When Y5Bi2O6F9 (Pc) is calculated with r²SCAN, the density is 6.24 g/cm³, the energy above competing phases is 23 meV/atom and the cohesive energy is 5.89 eV/atom.

We ran r²SCAN on the yttrium gallium silicide Y₃Ga₅Si (P6̄2m, #189) and found that its density is 5.82 g/cm³, its energy above competing phases is -6 meV/atom, its cohesive energy is 4.24 eV/atom and its states at Fermi level is 0.32 per eV per atom.

We ran r²SCAN on ZnSi₆P₂ (I4₁/amd, #141) and found that its density is 2.78 g/cm³, its energy above competing phases is 39 meV/atom and its cohesive energy is 4.17 eV/atom.

When the indium gallium selenide In₃GaSe₃ (Pnnm, #58) is calculated with r²SCAN, the density is 5.56 g/cm³, the energy above competing phases is 79 meV/atom and the cohesive energy is 3.03 eV/atom.

We ran r²SCAN on SrOs3RhB4 (I-4) and found that its density is 12.28 g/cm³, its energy above competing phases is 174 meV/atom, its cohesive energy is 6.44 eV/atom and its states at Fermi level is 0.62 per eV per atom.

As measured, BeTe (F-43m) has a density of 5.09 g/cm³ (zincblende, calculated (X-ray) density). When BeTe (F-43m) is calculated with PBEsol, the density is 5.15 g/cm³ and the energy above competing phases is -351 meV/atom.

We ran r²SCAN on the Ru-Be compound RuBe₃ (I4mm, #107) and found that its density is 5.70 g/cm³, its cohesive energy is 4.78 eV/atom and its states at Fermi level is 0.049 per eV per atom.

We ran r²SCAN on TiSnO3 (I4/m) and found that its density is 4.95 g/cm³, its energy above competing phases is 51 meV/atom and its cohesive energy is 5.80 eV/atom.

We ran r²SCAN on RhIrAl6 (P-6m2) and found that its density is 6.22 g/cm³, its energy above competing phases is 6 meV/atom, its cohesive energy is 4.98 eV/atom and its states at Fermi level is 0.18 per eV per atom.

When Ti2Nb4SnTe (Pmmm) is calculated with r2SCAN+rVV10, the density is 8.20 g/cm³, the energy above competing phases is 77 meV/atom, the cohesive energy is 5.67 eV/atom and the states at Fermi level is 1.03 per eV per atom.

We ran r²SCAN on the iron iridium hydride Fe₂IrH₆ (R3̄m, #166) and found that its density is 6.39 g/cm³, its cohesive energy is 3.25 eV/atom and its states at Fermi level is 0.216 per eV per atom.

When ScAl6N7 (P63) is calculated with r²SCAN, the density is 3.32 g/cm³, the energy above competing phases is 68 meV/atom and the cohesive energy is 5.86 eV/atom.

We ran r²SCAN on HgCsSbTe₃ (Pbca, #61) and found that its density is 5.87 g/cm³, its energy above competing phases is -25 meV/atom and its cohesive energy is 2.28 eV/atom.

Experimentally, CsIO3 (phase not stated) has a density of 4.85 g/cm³ (298 K). We ran r²SCAN on CsIO₃ (I4cm, #108) and found that its density is 4.96 g/cm³, its energy above competing phases is -82 meV/atom and its cohesive energy is 3.11 eV/atom.

We ran r2SCAN+rVV10 on Al₃Be₄Si₅C₇N₃ (R3m, #160) and found that its density is 3.09 g/cm³, its energy above competing phases is 47 meV/atom and its cohesive energy is 6.06 eV/atom.

We ran r²SCAN on the Na-Li-Cu-Sn compound NaLi₃Cu₂Sn₂ (R3m, #160) and found that its density is 5.13 g/cm³, its energy above competing phases is 57 meV/atom, its cohesive energy is 2.76 eV/atom and its states at Fermi level is 0.29 per eV per atom.

We ran r²SCAN on the magnesium nickel silicide MgNiSi (Pnma, #62) and found that its density is 4.37 g/cm³, its energy above competing phases is -24 meV/atom, its cohesive energy is 4.11 eV/atom and its states at Fermi level is 0.36 per eV per atom.

When the neodymium niobium oxide NdNbO₄ (P2/c, #13) is calculated with r2SCANh, the density is 6.34 g/cm³ and the energy above competing phases is 6 meV/atom.

We ran r²SCAN on Li3Al4AsS6 (R3) and found that its density is 2.32 g/cm³, its energy above competing phases is 5 meV/atom and its cohesive energy is 4.18 eV/atom.

We ran r2SCAN+rVV10 on the sodium bismuth selenide NaBi₃Se₄ (Pm3̄m, #221) and found that its density is 7.41 g/cm³, its energy above competing phases is 119 meV/atom, its cohesive energy is 2.94 eV/atom and its states at Fermi level is 0.63 per eV per atom.

When Pt₅SbSe₃ (Pc, #7) is calculated with r²SCAN, the density is 12.65 g/cm³, the energy above competing phases is 20 meV/atom, the cohesive energy is 4.65 eV/atom and the states at Fermi level is 0.34 per eV per atom.

We ran r²SCAN on Si₅As₂ (Cmcm, #63) and found that its density is 3.14 g/cm³, its energy above competing phases is 32 meV/atom and its cohesive energy is 4.19 eV/atom.

We ran r2SCAN+U on the titanium tantalum oxide TiTa₂O₃ (P4/mmm, #123) and found that its density is 10.54 g/cm³, its energy above competing phases is 96 meV/atom and its states at Fermi level is 0.16 per eV per atom.

When Hf₂N₂Cl (P3̄m1, #164) is calculated with r²SCAN, the density is 8.98 g/cm³, the energy above competing phases is 283 meV/atom, the cohesive energy is 6.48 eV/atom and the states at Fermi level is 0.45 per eV per atom.

When the titanium vanadium oxide Ti₂VO₆ (Pmn2₁, #31) is calculated with r2SCAN+U, the density is 4.33 g/cm³ and the energy above competing phases is 17 meV/atom.

We ran r²SCAN on the potassium tantalum telluride KTaTe₃ (Pnma, #62) and found that its density is 6.03 g/cm³, its energy above competing phases is 52 meV/atom, its cohesive energy is 3.78 eV/atom and its states at Fermi level is 0.05 per eV per atom.

When Ta2NbWMo2N4 (Amm2) is calculated with PBEsol, the density is 12.89 g/cm³, the energy above competing phases is 78 meV/atom and the states at Fermi level is 0.34 per eV per atom.

We ran PBEsol on the hafnium ruthenium phosphide HfRuP (P6̄2m, #189) and found that its density is 11.74 g/cm³, its energy above competing phases is 15 meV/atom and its states at Fermi level is 0.70 per eV per atom.

In experiments on La2O3 (P-3m1), the density is 6.51 g/cm³ (theoretical full density) and the cohesive energy is 7.052 eV per atom (heats of formation). When hexagonal La₂O₃ is calculated with r²SCAN, the density is 6.58 g/cm³, the energy above competing phases is -448 meV/atom and the cohesive energy is 6.96 eV/atom.

When the Cs-Pt compound Cs₂Pt (P6₃/mmc, #194) is calculated with r2SCAN+rVV10, the density is 7.08 g/cm³ and the cohesive energy is 2.65 eV/atom.

When NaAg3Ni2O6 (R-3c) is calculated with r²SCAN, the density is 6.74 g/cm³, the energy above competing phases is 10 meV/atom and the cohesive energy is 3.81 eV/atom.

We ran r²SCAN on Li2BaEr4Te6 (R3m) and found that its density is 7.04 g/cm³, its energy above competing phases is 48 meV/atom and its states at Fermi level is 0.37 per eV per atom.